When orthorhombic Zr3Ir2PdGaAl2 (Amm2) is calculated with DFT (LDA), the V/N is 16.7 A^3/atom.
When orthorhombic Zr5Cr (Cmmm) is calculated with WC, the density of states within about 0.2 eV of the Fermi energy is 1.554 states/eV per atom, the spin polarization P close to the Fermi level is -17.61 % and the largest atomic spin magnetic moment is 2.291 μ_B.
We ran DFT (r2SCAN) on rhombohedral TlAg2BiCl6 (R-3) and found that its V/N is 31.2 A^3/atom.
We ran DFT-PBEsol on monoclinic AgGa2S3Br (Cm) (in the unit cell of AgGa2S3I) and found that its Debye temperature (elastic) is 227.2 K.